DFT results

DFT-r2SCAN run on GaAl2As3 (Cm), neutral As vacancy (site 3 of 6), 36-atom cell finished: mean outward relaxation of the nearest neighbours around the defect = -0.206 Å, largest displacement magnitude among host-lattice atoms = 0.480 Å